First-principles data

According to r2SCAN, a near-interface O vacancy with 2 N substituted for 2 O beside it, for amorphous ZrO₂ on amorphous Al₂O₃ (0.1 Å from interface 1 on the amorphous Al₂O₃ side) (remark: one site in one model; involves a charge at which two N have bonded as N2 or its anion; a nearby site is lower; a lower state of another sort isn't counted; includes a wider rearrangement of the stack; the same calculation in HSE06 missed its lab check) has a (+5/+3) charge transition level above the VBM of amorphous ZrO₂ of 1.45 eV, a (+4/+3) charge transition level above the VBM of amorphous ZrO₂ of 1.43 eV and a (+3/+2) charge transition level above the VBM of amorphous ZrO₂ of 1.60 eV. At the TASK level, an O vacancy with added N near the interface of amorphous ZrO2 on amorphous SiO2 (0.3 Å into the amorphous ZrO2 from interface 1) (remark: one site in one model; the glass itself may hold the carrier; the defect moves or rebonds away from this site; includes a wider rearrangement of the stack; the same calculation in HSE06 missed its lab check) shows a (+3/+1) charge transition level above the VBM of amorphous ZrO₂ of 0.78 eV.